DFT-r2SCAN run on ordered Sn₀.₅Ge₀.₅Bi₂Te₄, 2D sheet (remark: doubtful) finished: E_vac − E_VBM = 5.35 eV